## antifluorite Be2B
PBE+D3 results
G_iso: 119 GPa
isotropic Young's modulus: 285 GPa
isotropic Poisson ratio ν: 0.195
C11: 277 GPa
C12: 95.5 GPa
C13: 95.5 GPa
measured: shear modulus 123 GPa (ceramic, ultrasonic velocity)

## alpha-B6O
rVV10 results
bulk elastic modulus: 227 GPa
measured: bulk modulus 181 GPa